DFT results

Te4O9 (space group R-3), Sb-on-Te substitution (Sb_Te) (6-fold site), on 1 of 8 sublattice sites | RS-DDH | calculated E_gap (HOMO-LUMO) 0.000 eV
SrNiSn2Ge (space group I4mm), neutral Ge vacancy defect (Vac_Ge), 25 atoms per supercell | BEEF-vdW | density of states within about 0.4 eV of the Fermi energy 0.394 states/eV per atom
r-boron nitride (space group R3m), neutral native B interstitial (B_i), supercell of 64 atoms, under boron-rich conditions | HSE (remark: doubtful: it includes the strain energy of another functional's geometry) | formation energy 6.30 eV
SnAsTe3, P substituting for As in a sheet, 1 in 7 | GGA-PBEsol | density of states within about 0.4 eV of the Fermi energy 0.434 states/eV per atom
NaTaN2 (space group I-42d), Si-on-N substitution (Si_N), on 1 of 16 sublattice sites | GGA-PBEsol | substitution energy E_sub 4.72 eV
MgPt2Ga (space group I4/mmm) | optB88-vdW | density of states within about 0.4 eV of the Fermi energy 0.261 states/eV per atom
Ga2Te2BrI (space group Cm), neutral Te-on-I antisite defect (Te_I), 36-site supercell, all Δμ = 0 relative to the elemental phases | BLYP+D3(BJ) (remark: doubtful: it includes the strain energy of another functional's geometry) | formation energy 2.06 eV
Sr2ZnNBi (space group P21/m) | GGA-PBEsol | E_f -0.72 eV/atom
6R-tantalum diselenide, Sb-on-Se substitution (Sb_Se) (site 2 of 4), on 1 of 16 sublattice sites | r²SCAN-L | density of states within about 0.4 eV of the Fermi energy 0.569 states/eV per atom
V3Ru4Ni (100) surface (space group I4/mmm), film thickness 4.2 Å | r²SCAN | surface energy per unit area 2.63 J m-2
pentavanadium octasulfide (space group C2/m), Zn-on-S substitution (Zn_S) (site 2 of 3), on 1 of 16 sublattice sites | r²SCAN (remark: doubtful: the cells may be in different spin or electronic states, so their differences needn't come from the stated change) | total spin moment per cell 9.999 μB | largest atomic spin magnetic moment 1.858 μB
Sr2Pt4NiSi3 (space group P-4m2) | r²SCAN+rVV10 | density of states within about 0.4 eV of the Fermi energy 0.637 states/eV per atom